When an In atom (bonded to 5 O at 2.06 to 2.17 Å) in amorphous InGaZnO4 (defect-free, quenched sample 7) is calculated with r2SCAN with semicore states (remark: such values missed their lab check, which had only other elements; a learned potential made the glass), the C_Q (e²qQ/h) of ¹¹⁵In is 301 MHz.